Computed values

We ran RPBE//r²SCAN+rVV10 on the reaction Zr* + 4 F* + 3 NH3(g) → Zr vacancy + ZrF(NH2)3(g) + 3 HF(g) at a top Zr atom (originally bonded to 6 F) on β-phase ZrF4(100) (lateral cell area of 1.54 nm²) (remark: r2SCAN+rVV10 missed its lab check on which materials etch) and found that its overall reaction energy, normalized per atom removed is 4.51 eV.

When the reaction Hf* + 4 F* + TMEDA(g) → HfF4(TMEDA)(g) (TMEDA = tetramethylethylenediamine) at the added Hf atom (originally bonded to 6 F) on HfF4(100) with a single HfF4 unit added (lateral cell area of 1.52 nm²) is calculated with rev-vdW-DF2//r²SCAN+rVV10 (remark: not checked against measurements), the overall reaction energy, normalized per atom removed is -0.46 eV.

We ran r²SCAN+rVV10 on the reaction Hf* + 4 F* + 2 Hhfac(g) → Hf vacancy + HfF2(hfac)2(g) + 2 HF(g) at a top Hf atom (originally bonded to 6 F) on (100) surface of HfF4 (lateral cell area of 1.52 nm²) (remark: this method missed its lab check on which materials etch) and found that its overall reaction energy, normalized per atom removed is 3.12 eV.

We ran rev-vdW-DF2//r²SCAN+rVV10 on the reaction Hf* + 4 F* + 4 Sn(acac)2(g) → Hf vacancy + Hf(acac)4(g) + 4 SnF(acac)(g) at a top Hf atom (originally bonded to 5 F and 1 O) on F-covered amorphous HfO2 (6.7 F atoms/nm²) (lateral cell area of 1.19 nm²) (remark: r2SCAN+rVV10 missed its lab check on which materials etch; one patch of a glass that a learned potential made; the surface is metastable, as it has a lower form) and found that its overall reaction energy, normalized per atom removed is 2.71 eV.

We ran r²SCAN+rVV10 on the reaction La* + 3 F* + 3 Ga(NMe2)3(g) → La vacancy + La(NMe2)3(g) + 3 GaF(NMe2)2(g) at a top La atom (originally bonded to 9 F) on (0001) surface of LaF3 (lateral cell area of 1.33 nm²) (remark: this method missed its lab check on which materials etch) and found that its overall reaction energy, normalized per atom removed is 8.67 eV.

We ran r²SCAN+rVV10 on the reaction Al* + 3 F* + HCOOH(g) → Al vacancy + AlF2(HCOO)(g) + HF(g) at a top Al atom (originally bonded to 5 F) on α-AlF3(01-12) at its fivefold site (1.92 nm² cell) (remark: this method missed its lab check on which materials etch) and found that its overall reaction energy, normalized per atom removed is 5.34 eV.

We ran RPBE//r²SCAN+rVV10 on the etch reaction YF3(s) + 2 Hacac(g) → YF(acac)2(g) + 2 HF(g) of bulk YF3 in Pnma (remark: only r2SCAN+rVV10 has a lab check's verdict) and found that its overall reaction energy, normalized per atom removed is 1.87 eV.

When the reaction Sn* + 4 Hhfac(g) → Sn vacancy holding 4 H + Sn(hfac)4(g) at a top Sn atom (originally bonded to 5 O) on adsorbate-free rutile-type SnO2(110) (lateral cell area of 1.29 nm²) is calculated with r²SCAN+rVV10 (remark: this method missed its lab check on which materials etch; sensitive to the slab's thickness), the overall reaction energy, normalized per atom removed is -2.07 eV.

We ran HSE06-D3(BJ)//r²SCAN+rVV10 on the etch reaction CdF2(s) + Hhfac(g) → CdF(hfac)(g) + HF(g) of periodic bulk crystal of CdF2 in Fm-3m (remark: only r2SCAN+rVV10 has a lab check's verdict) and found that its overall reaction energy, normalized per atom removed is 2.49 eV.

When the reaction Zn* + 2 F* + pyridine(g) → Zn vacancy + ZnF2(py)(g) (py = pyridine) at a top Zn atom (originally bonded to 5 F) on (110) surface of ZnF2 (lateral cell area of 1.65 nm²) is calculated with RPBE//r²SCAN+rVV10 (remark: not checked against measurements), the overall reaction energy, normalized per atom removed is 1.06 eV.

When the reaction In* + 3 F* + 3 HNMe2(g) → In vacancy + In(NMe2)3(g) + 3 HF(g) at a top In atom (originally bonded to 3 O and 3 F) on fluorinated (111) surface of cubic bixbyite In2O3, 3.4 F atoms/nm² (lateral cell area of 1.78 nm²) is calculated with r²SCAN+rVV10 (remark: this method missed its lab check on which materials etch), the overall reaction energy, normalized per atom removed is 8.45 eV.

When the reaction Ga* + 3 F* + 3 SiCl4(g) → Ga vacancy + GaCl3(g) + 3 SiFCl3(g) at a top Ga atom (originally bonded to 3 F and 2 O) on fluorinated β-phase Ga2O3(010) with 11.6 F per square nanometre (lateral cell area of 1.37 nm²) is calculated with ωB97M-V//r²SCAN+rVV10 (remark: r2SCAN+rVV10 missed its lab check on which materials etch; the surface is metastable, as it has a lower form), the overall reaction energy, normalized per atom removed is 2.15 eV.

When the reaction Rh* + 2 HCl(g) + 2 PMe3(g) → RhCl2(PMe3)2(g) + H2(g) at the added Rh atom (originally bonded to 3 Rh) on Rh(111) with an adatom (1.55 nm² cell) is calculated with r²SCAN+rVV10 (remark: not checked against measurements; r2SCAN+rVV10's magnetism here may be an artefact), the overall reaction energy, normalized per atom removed is -3.35 eV.

We ran rev-vdW-DF2//r²SCAN+rVV10 on the etch reaction NiCl2(s) + iPrOH(g) → NiCl(OiPr)(g) + HCl(g) of periodic bulk crystal of NiCl2 in R-3m (remark: only r2SCAN+rVV10 has a lab check's verdict) and found that its overall reaction energy, normalized per atom removed is 2.43 eV.

When the reaction Al* + 3 F* + 2 Hhfac(g) → Al vacancy + AlF(hfac)2(g) + 2 HF(g) at a top Al atom (originally bonded to 4 F and 2 O) on amorphous AlOF model (after surface restructuring, in a cell of 1.39 nm²) is calculated with ωB97M-V//r²SCAN+rVV10 (remark: r2SCAN+rVV10 missed its lab check on which materials etch; one site of one small amorphous model), the overall reaction energy, normalized per atom removed is 4.32 eV.

When the reaction Al* + 3 F* + 3 HCOOH(g) → Al vacancy + Al(HCOO)3(g) + 3 HF(g) at a top Al atom (originally bonded to 3 F and 3 O) on fluorinated α-Al2O3(0001) with 10.2 F/nm² (after surface restructuring, in a cell of 1.37 nm²) is calculated with rev-vdW-DF2//r²SCAN+rVV10 (remark: r2SCAN+rVV10 missed its lab check on which materials etch; the starting site has a lower form; the surface has many rebuilt forms, and lower ones may exist), the overall reaction energy, normalized per atom removed is 4.04 eV.